Q: What does PBEsol give for the band of the wag of BH2 bonded to two Si (mixed with the antisymmetric Si-B stretch of BH2 bonded to two Si; bend of SiH bonded to B and two Si; one mode per cell) at the reacting site after the step BH3(g) + H* → BH2* + H2(g) (at a surface Si atom) on H-passivated Si(001)-2×1 (cell area 2.4 nm²) (remark: not checked against measurements; the product may have lower forms; rough, from few k-points)?
A: The infrared intensity per cell, sum of the two in-plane polarizations is 0.4 km/mol.

Q: What does PBEsol give for the band of the C-H stretch of CH3 bonded to N (the higher in wavenumber of 2 such; 2 modes per cell) at the reacting site after the step N-H* + SiMe3(NMe2) → N-SiMe2(NMe2)* + CH4 on β-Si$_3$N$_4$(0001) with surface densities of 6.0 nm⁻² for NH$_2$ and 6.0 nm⁻² for NH (cell area 1.5 nm²) (remark: not checked against measurements; the product may have lower forms; rough, from few k-points)?
A: The infrared intensity per cell, sum of the two in-plane polarizations is 110 km/mol.

Task: estimate the r²SCAN+rVV10 result for the band of the torsion of OH bonded to Si (one mode per cell) at the reacting site after the step O-HfCl3* + N2H4 → O-HfCl2(NHNH2)* + HCl (earlier: HfCl4 binds at O-H and loses Cl as HCl) on hydroxylated α-cristobalite SiO$_2$(101) (single silanols, 4.9 OH/nm²) (cell area 1.6 nm²) (remark: not checked against measurements; the product may have lower forms).
Answer: integrated IR absorption intensity per cell, polarised along the surface normal 3.5 km/mol